[HSE06] AuLaO₂ (R3̄m) (remark: without LO-TO splitting): ω_max(Γ) = 640 cm^-1
[r2SCAN] W₂Sr₅N₇ (P1̄) (remark: without LO-TO splitting): ω_max(Γ) = 902 cm^-1